Calculated properties

At the HSE06 hybrid DFT level, the francium manganese chloride Fr₃Mn₂Cl₈ (C2/m) shows a maximum magnitude of the atomic-sphere moment μ(Mn) of 4.04 μB.

According to HSE06 hybrid DFT, Ca(O2)Cl2 (C2/m) has a maximum magnitude of the atomic-sphere moment μ(O) of 0.56 μB.

According to HSE06 hybrid DFT, Tl2MnF5 (P4/mmm) has a maximum magnitude of the atomic-sphere moment μ(Mn) of 3.29 μB.

According to HSE06 hybrid DFT, C₃H₄Cl₂CuN₂S (P2₁/c) has a maximum magnitude of the atomic-sphere moment μ(Cu) of 0.69 μB.